Relaxed structures from a DFT study of these cases:
- an O vacancy with added Cl near the interface of orthorhombic Hf0.5Zr0.5O2(100) on amorphous Al2O3
- an O vacancy near the interface of orthorhombic Hf0.5Zr0.5O2(100) on amorphous Al2O3

They can include metastable forms and reference structures, such as a clean host or a free molecule. Learned potentials proposed many of the starting structures, and made any amorphous part.

A periodic cell (Al54ClHf25O180Zr25, charge -2, net moment 1 μB), relaxed in HSE06:
285
Lattice="11.3069 0 0 0.0483 11.343 0 0 0 24.4208" pbc="T T T"
O 7.114 3.984 0.042
O 6.201 1.615 0.082
O 3.619 8.184 0.11
O 7.535 8.672 0.087
O 4.489 10.777 0.081
O 1.396 3.406 0.171
O 4.697 4.506 0.209
O 8.635 6.111 0.176
O 10.076 10.075 0.386
O 8.956 2.194 0.468
O 11.139 6.472 0.502
O 1.821 11.008 0.489
Zr 6.405 11.143 0.958
Zr 1.917 1.653 1.139
Zr 4.152 6.399 1.05
Zr 8.863 4.26 1.157
Zr 11.105 8.319 1.235
Hf 1.083 5.084 1.417
Hf 5.541 3.065 1.453
Hf 7.556 7.229 1.501
Hf 3.254 9.75 1.462
Hf 9.866 0.633 1.551
O 3.785 1.851 1.775
O 8.155 10.975 1.935
O 10.654 4.073 2.057
O 1.545 8.636 2.057
O 5.928 6.202 2.22
O 9.451 7.943 2.408
O 5.092 10.246 2.447
O 0.417 1.166 2.476
O 7.306 3.44 2.545
O 2.802 5.673 2.51
O 6.055 1.247 2.685
O 3.862 8.034 2.727
O 1.629 3.432 2.772
O 8.364 5.692 2.79
O 10.547 10.327 2.867
O 0.387 6.456 3.066
O 7.104 8.579 3.074
O 2.648 10.99 3.087
O 9.395 1.815 3.178
O 4.88 3.98 3.189
Zr 4.354 0.666 3.727
Zr 8.789 9.688 3.717
Zr 11.154 2.922 3.775
Zr 2.123 7.466 3.788
Zr 6.591 5.152 3.865
Hf 7.563 1.876 4.076
Hf 3.08 4.119 4.112
Hf 9.893 6.397 4.067
Hf 5.345 8.685 4.092
Hf 0.805 10.93 4.102
O 3.192 2.059 4.598
O 10.023 4.373 4.635
O 0.971 8.897 4.627
O 7.741 11.162 4.596
O 5.466 6.647 4.688
O 0.154 1.319 5.097
O 2.428 5.87 5.106
O 9.231 8.132 5.068
O 4.698 10.425 5.073
O 6.942 3.567 5.162
O 5.812 1.333 5.347
O 1.325 3.59 5.377
O 8.113 5.858 5.366
O 3.583 8.162 5.379
O 10.405 10.398 5.428
O 8.86 2.073 5.788
O 4.36 4.338 5.814
O 11.147 6.613 5.777
O 6.658 8.898 5.762
O 2.11 11.131 5.821
Zr 1.962 1.834 6.403
Zr 8.762 4.12 6.413
Zr 4.25 6.4 6.407
Zr 11.022 8.662 6.404
Zr 6.497 10.953 6.416
Hf 9.967 0.65 6.718
Hf 0.981 5.187 6.717
Hf 7.794 7.458 6.697
Hf 3.264 9.738 6.746
Hf 5.486 2.887 6.762
O 3.767 1.754 7.275
O 10.595 4.051 7.269
O 6.092 6.337 7.251
O 1.545 8.62 7.266
O 8.318 10.863 7.264
O 0.467 1.137 7.689
O 7.271 3.465 7.717
O 2.757 5.712 7.688
O 9.556 7.967 7.737
O 5.027 10.262 7.706
O 6.152 1.21 8.014
O 1.632 3.455 8.001
O 8.469 5.712 7.981
O 3.922 7.99 7.998
O 10.606 10.23 8.009
O 9.434 1.85 8.429
O 0.425 6.305 8.439
O 7.199 8.553 8.395
O 4.93 4.06 8.458
O 2.66 10.787 8.586
Zr 11.163 2.916 9.035
Zr 6.663 5.205 9.013
Zr 2.16 7.429 9.025
Zr 8.839 9.708 9.114
Zr 4.315 0.607 9.159
Hf 3.124 4.112 9.344
Hf 0.741 10.83 9.287
Hf 7.626 1.911 9.358
Hf 9.937 6.417 9.373
Hf 5.446 8.542 9.381
O 0.896 8.772 9.843
O 7.774 11.247 9.85
O 3.204 2.136 9.86
O 5.425 6.556 9.877
O 10.11 4.388 10.003
O 0.237 1.27 10.222
O 2.559 5.84 10.235
O 7.117 3.658 10.276
O 4.944 10.294 10.303
O 9.384 8.132 10.402
O 8.116 5.928 10.555
O 10.29 10.465 10.616
O 5.811 1.479 10.69
O 1.343 3.558 10.65
O 3.589 8.179 10.715
O 6.949 8.943 10.948
O 8.892 2.012 11.162
O 4.414 4.301 11.244
O 11.151 6.609 11.179
O 1.519 10.737 11.329
Zr 1.996 1.48 11.42
Zr 8.629 4.152 11.644
Zr 6.628 11 11.578
Zr 4.116 6.305 11.72
Zr 11.181 8.797 11.673
Hf 3.362 10.041 11.726
Hf 0.75 5.007 11.895
Hf 7.938 7.441 11.975
Hf 10.069 0.605 12.174
Hf 5.265 2.728 12.278
O 5.987 6.839 12.383
O 10.426 4.063 12.664
O 2.277 5.952 12.694
O 8.48 10.699 12.711
O 3.353 2.068 12.796
O 0.425 1.608 12.896
O 1.489 8.441 12.907
O 7.098 3.383 12.963
O 8.414 5.69 13.105
O 9.727 8.091 13.099
O 6.11 0.943 13.242
Cl 5.361 9.559 13.177
O 11.062 10.312 13.227
O 9.445 1.901 13.906
Al 10.986 2.909 13.926
O 1.299 3.901 13.892
O 4.031 6.935 13.903
O 7.511 8.158 13.944
O 2.956 10.372 13.868
O 4.356 3.89 14.122
Al 2.072 7.053 14.116
Al 5.803 7.477 14.098
Al 8.747 9.526 14.057
Al 2.832 2.994 14.2
Al 1.265 9.853 14.162
Al 7.92 2.642 14.326
O 0.272 6.354 14.553
Al 10.149 7.345 14.723
Al 6.383 0.294 14.847
Al 7.839 5.604 14.758
O 6.136 5.912 14.922
Al 4.397 5.373 15.065
Al 4.112 9.843 15.177
O 1.715 8.389 15.335
O 7.779 10.521 15.254
O 8.192 4.016 15.423
O 10.044 9.017 15.431
O 6.996 1.769 15.506
Al 0.887 4.905 15.461
O 2.58 5.662 15.475
O 2.274 2.167 15.561
O 10.819 3.746 15.623
O 5.272 8.427 15.584
O 0.85 10.928 15.65
O 8.981 6.527 15.783
O 5.045 11.245 15.827
Al 1.628 0.936 16.507
Al 11.032 9.955 16.573
Al 9.412 3.891 16.709
O 3.225 9.905 16.689
O 4.449 5.003 16.878
Al 8.22 10.272 16.94
Al 2.183 8.597 17.022
Al 6.15 8.128 17.086
Al 7.318 1.971 17.192
O 1.078 5.158 17.311
O 9.061 2.267 17.371
Al 2.863 5.605 17.426
O 7.882 8.605 17.354
O 9.817 10.868 17.426
O 6.679 6.454 17.518
Al 4.343 11.026 17.537
O 7.286 0.26 17.74
Al 8.579 6.833 17.665
O 2.796 0.699 17.84
O 0.432 1.336 17.778
O 3.047 7.326 17.806
O 0.683 9.14 17.833
O 6.416 3.212 17.875
Al 5.899 4.854 17.863
O 9.036 5.031 18.014
O 5.378 9.429 17.981
Al 10.075 1.115 18.298
O 10.308 7.129 18.327
Al 0.185 5.83 18.655
O 5.061 0.338 19.015
Al 1.63 1.081 19.166
O 3.089 5.309 19.287
Al 11.326 8.318 19.327
Al 6.879 0.103 19.448
O 1.195 6.988 19.533
Al 4.996 9.193 19.65
O 5.832 4.912 19.654
Al 3.045 7.198 19.738
O 10.205 2.118 19.815
O 1.668 2.825 19.768
O 7.987 6.78 19.757
O 3.217 9.182 19.848
O 8.816 0.187 19.945
O 10.844 4.734 19.864
O 4.986 7.456 19.872
Al 9.037 5.134 19.985
O 0.52 11.178 19.984
Al 3.043 3.869 20.249
O 9.815 8.9 20.163
O 8.104 3.702 20.322
Al 6.303 6.424 20.322
O 6.825 1.618 20.363
O 4.437 2.822 20.358
Al 0.086 3.195 20.445
O 6.4 10.04 20.377
O 2.749 0.522 20.494
Al 4.419 1.074 20.46
Al 6.266 3.369 20.468
Al 8.6 1.988 20.634
Al 2.049 10.225 20.745
Al 10.252 10.579 20.671
O 0.804 8.948 20.986
Al 8.896 7.685 21.162
O 9.304 5.987 21.606
O 3.035 7.167 21.81
O 2.499 4.298 21.938
O 4.976 0.303 21.977
O 7.735 8.711 22.034
O 0.215 2.754 22.148
O 6.399 6.253 22.068
Al 6.298 10.314 22.127
O 6.234 3.521 22.283
O 8.737 2.065 22.4
O 0.463 6.36 22.45
Al 0.262 8.114 22.422
O 2.779 10.09 22.413
O 10.273 10.58 22.419
O 5.287 8.892 22.544
Al 2.121 5.907 22.647
Al 3.587 8.548 22.803
Al 1.788 2.989 22.928
O 9.86 7.995 22.904
Al 3.615 0.136 23.12
Al 6.587 7.78 23.099
Al 10.057 6.002 23.311
O 2.727 1.61 23.38
Al 7.305 2.511 23.404
Al 10.176 2.475 23.428
Al 6.049 4.987 23.397
Al 8.832 9.581 23.415
O 7.416 10.871 23.395
O 10.035 4.227 23.784
O 0.806 8.949 23.835
Al 0.23 10.683 23.828
O 11.124 1.099 24.24
O 5.922 6.692 24.324
O 2.425 5.84 24.371

A periodic cell (Al54ClHf25O180Zr25, charge +3), relaxed in HSE06:
285
Lattice="11.3069 0 0 0.0483 11.343 0 0 0 24.4208" pbc="T T T"
O 6.218 1.586 0.104
O 7.125 3.979 0.072
O 3.647 8.164 0.095
O 7.516 8.692 0.111
O 4.511 10.751 0.085
O 1.421 3.395 0.198
O 4.705 4.487 0.226
O 8.669 6.11 0.239
O 10.081 10.104 0.366
O 8.938 2.171 0.451
O 11.167 6.497 0.544
O 1.828 10.998 0.516
Zr 6.424 11.096 0.943
Zr 4.16 6.375 1.049
Zr 1.92 1.636 1.151
Zr 8.862 4.246 1.183
Zr 11.105 8.374 1.229
Hf 1.084 5.066 1.432
Hf 3.257 9.721 1.449
Hf 9.87 0.625 1.542
Hf 5.539 3.034 1.455
Hf 7.557 7.225 1.512
O 3.79 1.819 1.818
O 8.171 10.95 1.96
O 10.648 4.06 2.104
O 1.545 8.61 2.07
O 5.922 6.208 2.244
O 9.458 7.926 2.417
O 0.412 1.144 2.498
O 2.806 5.644 2.524
O 5.087 10.214 2.462
O 7.3 3.412 2.571
O 6.063 1.208 2.695
O 3.857 8.001 2.726
O 1.626 3.399 2.793
O 8.352 5.67 2.818
O 10.581 10.27 2.824
O 0.392 6.394 3.121
O 7.109 8.555 3.113
O 2.651 10.953 3.099
O 9.39 1.781 3.197
O 4.882 3.952 3.212
Zr 4.348 0.635 3.7
Zr 8.811 9.661 3.69
Zr 11.145 2.895 3.775
Zr 2.114 7.421 3.772
Zr 6.578 5.128 3.856
Hf 7.551 1.841 4.06
Hf 3.073 4.082 4.103
Hf 9.884 6.365 4.063
Hf 5.328 8.646 4.071
Hf 0.809 10.896 4.069
O 3.184 2.02 4.629
O 0.954 8.862 4.643
O 7.723 11.116 4.622
O 10.009 4.338 4.683
O 5.462 6.616 4.724
O 0.149 1.275 5.122
O 2.416 5.822 5.126
O 9.214 8.096 5.079
O 4.691 10.386 5.109
O 6.936 3.536 5.193
O 5.798 1.301 5.351
O 1.305 3.543 5.401
O 8.088 5.827 5.395
O 3.556 8.114 5.373
O 10.357 10.369 5.382
O 8.842 2.037 5.813
O 4.345 4.299 5.842
O 11.125 6.576 5.807
O 6.615 8.856 5.809
O 2.089 11.086 5.815
Zr 11.002 8.627 6.345
Zr 1.955 1.779 6.368
Zr 8.741 4.083 6.391
Zr 4.215 6.358 6.391
Zr 6.498 10.898 6.352
Hf 9.977 0.612 6.668
Hf 5.495 2.871 6.718
Hf 0.953 5.142 6.697
Hf 7.728 7.411 6.696
Hf 3.251 9.687 6.712
O 3.78 1.728 7.296
O 10.563 4.01 7.318
O 6.052 6.27 7.291
O 1.525 8.572 7.287
O 8.316 10.82 7.278
O 0.444 1.113 7.725
O 2.717 5.657 7.709
O 9.502 7.947 7.744
O 7.26 3.404 7.782
O 5.037 10.196 7.789
O 6.145 1.138 7.992
O 1.605 3.376 8.025
O 8.411 5.662 8.003
O 3.886 7.948 8.011
O 10.662 10.18 7.957
O 0.36 6.299 8.444
O 9.408 1.768 8.457
O 4.908 3.983 8.492
O 7.151 8.519 8.486
O 2.676 10.818 8.462
Zr 4.375 0.565 8.984
Zr 11.105 2.858 9.004
Zr 6.597 5.157 9.019
Zr 2.086 7.39 8.959
Zr 8.874 9.697 8.973
Hf 0.795 10.863 9.235
Hf 7.596 1.879 9.34
Hf 3.088 3.998 9.314
Hf 9.843 6.396 9.306
Hf 5.361 8.566 9.4
O 3.233 1.969 9.931
O 5.392 6.543 9.894
O 0.969 8.854 9.944
O 7.733 11.155 9.905
O 10.136 4.381 10.036
O 2.419 5.721 10.224
O 0.166 1.214 10.317
O 6.985 3.572 10.392
O 9.213 8.122 10.395
O 4.705 10.329 10.538
O 10.269 10.446 10.539
O 5.781 1.328 10.62
O 8.086 5.831 10.579
O 1.332 3.458 10.666
O 3.49 8.018 10.653
O 8.857 2.017 11.132
O 11.074 6.683 11.096
O 6.672 8.863 11.132
O 2.045 10.981 11.055
O 4.329 4.227 11.242
Zr 1.899 1.621 11.498
Zr 4.042 6.226 11.644
Zr 10.947 8.771 11.566
Zr 6.639 10.902 11.557
Zr 8.668 4.118 11.667
Hf 0.754 5.116 11.688
Hf 3.082 9.545 11.906
Hf 7.827 7.347 11.962
Hf 10.036 0.644 12.124
Hf 5.424 2.714 12.072
O 5.892 6.606 12.448
O 3.492 1.992 12.737
O 10.569 4.148 12.653
O 2.246 5.842 12.733
O 1.432 8.504 12.729
O 8.411 10.653 12.706
O 0.42 1.636 12.904
O 7.099 3.396 12.973
O 11.043 10.34 13.018
O 6.124 0.923 13.142
O 8.333 5.655 13.15
O 9.598 8.055 13.094
O 3.803 7.572 13.437
Cl 5.191 9.85 13.537
O 2.6 10.617 13.638
O 9.453 2.018 13.806
Al 11.031 2.972 13.939
Al 5.563 7.629 13.872
O 7.302 8.13 13.875
Al 2.064 7.114 14.052
Al 8.594 9.444 14.073
Al 1.044 9.891 14.144
Al 2.979 2.765 14.25
O 1.476 3.667 14.242
Al 7.951 2.729 14.341
O 4.409 3.757 14.386
O 0.298 6.35 14.507
Al 10.185 7.351 14.701
Al 6.407 0.311 14.803
Al 7.804 5.714 14.817
Al 3.506 11.209 14.993
O 5.856 6.116 15.107
O 1.572 8.468 15.217
O 2.591 1.413 15.313
O 10.011 9.045 15.323
O 7.656 10.413 15.286
Al 4.274 5.126 15.391
O 2.679 5.871 15.394
O 7.14 1.722 15.454
O 8.112 4.104 15.468
Al 0.946 4.945 15.466
O 10.803 3.791 15.569
O 0.644 10.951 15.607
O 8.943 6.647 15.725
O 5.464 7.404 15.743
O 4.97 0.273 15.817
O 3.126 10.165 16.38
Al 1.555 0.753 16.601
Al 10.922 9.912 16.588
Al 9.445 3.842 16.671
Al 2.216 8.735 16.857
Al 8.089 10.177 16.995
O 4.34 4.96 17.13
Al 7.319 1.915 17.167
O 1.126 5.18 17.278
O 9.05 2.251 17.369
O 9.708 10.807 17.44
O 6.889 6.147 17.503
O 7.797 8.51 17.473
Al 4.359 11.041 17.462
Al 8.667 6.804 17.634
Al 6.127 7.838 17.569
O 7.207 0.228 17.74
Al 2.802 5.753 17.665
O 5.258 9.43 17.688
O 0.399 1.321 17.785
O 6.355 3.106 17.84
O 2.987 7.488 17.802
O 0.757 9.257 17.783
O 2.783 0.708 17.894
O 9.508 5.099 17.855
Al 5.905 4.732 17.978
O 10.317 7.346 18.093
Al 10.032 1.079 18.343
Al 11.203 5.79 18.475
O 5.008 0.119 19.084
Al 1.616 1.121 19.223
Al 11.316 8.358 19.228
O 5.585 7.631 19.348
O 1.021 6.921 19.41
Al 6.95 0.121 19.478
O 3.089 5.478 19.45
Al 5.077 9.36 19.486
O 1.688 2.893 19.747
O 5.828 4.912 19.726
O 10.239 2.17 19.811
O 8.191 6.664 19.791
O 8.873 0.235 19.884
Al 2.714 7.307 19.873
O 3.347 9.112 19.92
O 10.824 4.817 19.97
O 0.539 11.159 19.981
O 9.878 8.895 20.206
O 6.844 1.634 20.343
O 4.441 2.815 20.337
O 8.1 3.727 20.309
Al 3.068 3.926 20.292
Al 9.094 5.13 20.322
Al 6.448 6.435 20.287
O 6.529 10.025 20.338
O 2.741 0.541 20.524
Al 4.417 1.057 20.466
Al 0.113 3.256 20.464
Al 6.256 3.363 20.549
Al 8.634 2.03 20.635
Al 10.275 10.6 20.672
Al 2.103 10.225 20.754
O 0.943 8.863 20.918
Al 8.973 7.698 21.258
O 9.248 5.993 21.841
O 3.028 7.173 21.784
O 5.008 0.275 21.954
O 2.534 4.302 21.976
O 6.36 6.274 22.029
O 7.753 8.694 22.053
Al 6.337 10.283 22.094
O 0.252 2.773 22.156
O 6.265 3.497 22.328
O 8.778 2.097 22.392
Al 0.304 8.145 22.407
O 2.798 10.101 22.423
O 10.334 10.604 22.402
O 0.478 6.385 22.468
O 5.306 8.875 22.502
Al 2.128 5.904 22.675
Al 3.611 8.56 22.794
O 9.905 8.053 22.926
Al 1.823 2.984 22.955
Al 3.659 0.137 23.124
Al 6.586 7.771 23.1
O 2.761 1.602 23.407
Al 10.218 2.486 23.436
Al 6.061 4.974 23.41
Al 10.118 6.015 23.438
Al 8.842 9.595 23.43
O 7.443 10.875 23.37
Al 7.367 2.482 23.465
O 0.836 8.97 23.832
Al 0.263 10.707 23.82
O 10.095 4.223 23.86
O 11.153 1.117 24.259
O 5.957 6.658 24.323
O 2.43 5.834 24.391

A periodic cell (Al54ClHf25O180Zr25, charge -3), relaxed in HSE06:
285
Lattice="11.3069 0 0 0.0483 11.343 0 0 0 24.4208" pbc="T T T"
O 7.123 3.976 0.007
O 6.198 1.618 0.061
O 3.619 8.177 0.114
O 7.551 8.659 0.082
O 4.495 10.773 0.076
O 1.389 3.397 0.164
O 4.704 4.506 0.202
O 8.64 6.102 0.173
O 10.088 10.056 0.39
O 8.995 2.193 0.498
O 11.145 6.464 0.494
O 1.836 11.001 0.472
Zr 6.414 11.151 0.956
Zr 1.926 1.647 1.132
Zr 4.16 6.398 1.053
Zr 8.868 4.249 1.154
Zr 11.12 8.303 1.244
Hf 5.549 3.069 1.445
Hf 1.091 5.082 1.416
Hf 7.57 7.225 1.502
Hf 3.27 9.751 1.463
Hf 9.882 0.626 1.551
O 3.794 1.859 1.757
O 8.164 10.976 1.924
O 10.661 4.088 2.054
O 1.559 8.647 2.057
O 5.937 6.204 2.214
O 9.461 7.94 2.408
O 5.109 10.249 2.436
O 0.432 1.167 2.467
O 7.315 3.444 2.524
O 2.81 5.679 2.51
O 6.068 1.254 2.667
O 3.876 8.04 2.726
O 1.639 3.438 2.767
O 8.372 5.692 2.79
O 10.557 10.328 2.873
O 0.397 6.478 3.05
O 7.119 8.582 3.064
O 2.662 11.005 3.07
O 9.413 1.82 3.173
O 4.889 3.987 3.175
Zr 4.368 0.678 3.722
Zr 8.799 9.691 3.72
Zr 11.166 2.93 3.773
Zr 2.138 7.477 3.791
Zr 6.598 5.163 3.867
Hf 7.582 1.885 4.066
Hf 3.093 4.132 4.112
Hf 9.906 6.405 4.068
Hf 5.364 8.696 4.09
Hf 0.823 10.939 4.102
O 3.21 2.076 4.586
O 10.04 4.385 4.624
O 0.997 8.91 4.627
O 7.759 11.175 4.578
O 5.481 6.66 4.679
O 4.716 10.438 5.048
O 0.172 1.331 5.083
O 6.962 3.576 5.138
O 2.443 5.885 5.105
O 9.251 8.144 5.066
O 5.824 1.349 5.325
O 1.342 3.608 5.375
O 8.13 5.872 5.363
O 3.604 8.176 5.376
O 10.433 10.407 5.429
O 6.684 8.912 5.747
O 8.88 2.085 5.772
O 4.385 4.361 5.795
O 11.168 6.625 5.768
O 2.137 11.152 5.8
Zr 1.976 1.855 6.404
Zr 8.783 4.133 6.409
Zr 4.267 6.421 6.412
Zr 11.043 8.674 6.415
Zr 6.516 10.974 6.41
Hf 9.992 0.664 6.716
Hf 5.504 2.904 6.749
Hf 1.005 5.209 6.731
Hf 7.816 7.477 6.702
Hf 3.283 9.761 6.741
O 6.11 6.361 7.24
O 8.342 10.877 7.249
O 3.781 1.783 7.27
O 10.617 4.073 7.258
O 1.564 8.641 7.269
O 0.493 1.154 7.663
O 7.285 3.487 7.676
O 2.782 5.741 7.69
O 9.578 7.984 7.734
O 5.038 10.301 7.66
O 6.182 1.227 7.974
O 1.655 3.481 8.007
O 8.492 5.731 7.975
O 3.946 8.018 7.999
O 10.63 10.252 8.014
O 9.467 1.871 8.405
O 4.949 4.077 8.439
O 0.443 6.332 8.439
O 7.218 8.564 8.394
O 2.679 10.813 8.562
Zr 11.181 2.943 9.032
Zr 6.686 5.22 9
Zr 2.19 7.461 9.039
Zr 4.335 0.638 9.147
Zr 8.859 9.735 9.121
Hf 7.655 1.906 9.339
Hf 0.774 10.834 9.3
Hf 3.162 4.137 9.37
Hf 9.954 6.433 9.388
Hf 5.473 8.534 9.406
O 7.784 11.242 9.837
O 3.24 2.171 9.887
O 5.433 6.544 9.88
O 0.911 8.785 9.855
O 10.136 4.413 9.999
O 0.277 1.289 10.178
O 7.188 3.68 10.199
O 2.574 5.873 10.238
O 4.987 10.328 10.228
O 9.388 8.154 10.409
O 5.896 1.529 10.622
O 8.122 5.951 10.56
O 10.316 10.489 10.624
O 1.351 3.577 10.655
O 3.635 8.213 10.738
O 6.928 8.94 10.964
O 8.904 2.015 11.143
O 4.395 4.291 11.241
O 11.156 6.626 11.184
O 1.577 10.76 11.338
Zr 1.977 1.501 11.415
Zr 6.58 11.04 11.594
Zr 8.586 4.152 11.656
Zr 4.116 6.303 11.735
Zr 11.19 8.807 11.69
Hf 3.491 10.16 11.72
Hf 0.728 5.008 11.901
Hf 7.934 7.458 11.981
Hf 10.018 0.597 12.201
Hf 5.171 2.589 12.245
O 5.979 6.854 12.396
O 10.395 4.084 12.656
O 2.267 5.936 12.706
O 8.486 10.673 12.735
O 0.362 1.627 12.889
O 3.251 2.085 12.852
O 7.02 3.432 12.889
O 1.436 8.405 12.95
O 8.407 5.706 13.107
O 9.721 8.097 13.108
Cl 5.394 9.594 13.221
O 11.075 10.322 13.235
O 6.318 1.053 13.313
O 9.357 1.919 13.885
Al 10.91 2.92 13.915
O 1.243 3.909 13.907
O 4.014 6.94 13.916
O 2.953 10.374 13.893
O 7.513 8.146 13.976
O 4.321 3.894 14.143
Al 2.05 7.045 14.125
Al 5.792 7.487 14.105
Al 8.735 9.514 14.076
Al 7.751 2.566 14.25
Al 2.789 3.042 14.236
Al 1.271 9.844 14.156
O 0.25 6.353 14.581
Al 7.803 5.577 14.738
Al 10.117 7.327 14.723
Al 6.394 0.272 14.888
O 6.114 5.921 14.933
Al 4.382 5.374 15.065
Al 4.093 9.826 15.187
O 7.79 10.515 15.294
O 8.107 3.972 15.375
O 1.715 8.382 15.355
Al 0.851 4.894 15.47
O 2.558 5.65 15.488
O 10.03 8.999 15.453
O 6.935 1.763 15.582
O 2.251 2.219 15.61
O 10.76 3.754 15.614
O 5.258 8.419 15.601
O 0.85 10.925 15.664
O 8.958 6.484 15.786
O 5.034 11.228 15.837
Al 1.636 0.938 16.503
Al 11.037 9.938 16.576
Al 9.333 3.899 16.655
O 3.222 9.886 16.714
O 4.44 4.986 16.884
Al 2.178 8.58 17.035
Al 8.231 10.259 16.973
Al 6.147 8.118 17.088
Al 7.294 1.962 17.242
O 1.062 5.126 17.319
O 9.04 2.276 17.358
Al 2.846 5.58 17.42
O 7.884 8.589 17.368
O 6.66 6.447 17.528
O 9.832 10.869 17.45
Al 4.341 11.01 17.544
Al 8.562 6.809 17.66
O 7.308 0.245 17.787
O 2.796 0.687 17.841
O 0.449 1.352 17.774
O 3.031 7.3 17.817
O 0.672 9.115 17.843
Al 5.884 4.847 17.874
O 6.398 3.193 17.972
O 8.976 5.008 18.003
O 5.382 9.415 17.991
Al 10.094 1.152 18.232
O 10.294 7.089 18.334
Al 0.176 5.797 18.661
O 5.059 0.316 19.02
Al 1.632 1.06 19.168
O 3.07 5.285 19.288
Al 11.315 8.288 19.33
Al 6.877 0.068 19.486
O 1.177 6.954 19.545
Al 4.972 9.177 19.65
O 5.811 4.921 19.663
Al 3.031 7.173 19.738
O 10.172 2.053 19.805
O 1.645 2.799 19.779
O 10.812 4.686 19.843
O 7.974 6.767 19.76
O 3.195 9.163 19.839
O 4.964 7.443 19.881
Al 9.012 5.109 19.973
O 0.516 11.16 19.988
O 8.743 0.129 20.059
Al 3.02 3.847 20.249
O 9.811 8.879 20.159
O 4.416 2.806 20.336
O 8.095 3.666 20.318
Al 6.293 6.426 20.325
O 6.787 1.598 20.385
Al 0.05 3.149 20.433
Al 6.248 3.355 20.415
O 6.364 10.009 20.396
O 2.75 0.501 20.493
Al 4.42 1.06 20.463
Al 8.57 1.941 20.65
Al 2.037 10.207 20.743
Al 10.236 10.562 20.674
O 0.8 8.925 20.985
Al 8.893 7.666 21.16
O 9.303 5.965 21.594
O 3.031 7.15 21.814
O 2.483 4.279 21.937
O 4.966 0.295 21.987
O 7.739 8.701 22.033
O 0.187 2.728 22.139
O 6.405 6.256 22.067
Al 6.285 10.304 22.14
O 6.196 3.533 22.247
O 8.711 2.059 22.416
O 0.462 6.341 22.446
Al 0.263 8.096 22.424
O 2.776 10.071 22.408
O 10.282 10.555 22.424
Al 2.119 5.888 22.649
O 5.285 8.878 22.56
Al 3.584 8.531 22.806
Al 1.761 2.971 22.919
O 9.861 7.973 22.896
Al 3.6 0.122 23.122
Al 6.595 7.776 23.103
Al 7.247 2.523 23.348
Al 10.056 5.987 23.304
O 2.715 1.601 23.367
Al 10.159 2.461 23.439
Al 6.045 4.992 23.385
Al 8.84 9.568 23.413
O 7.414 10.858 23.398
O 10.037 4.217 23.777
O 0.812 8.929 23.834
Al 0.237 10.664 23.828
O 11.127 1.08 24.229
O 5.925 6.688 24.321
O 2.432 5.831 24.37
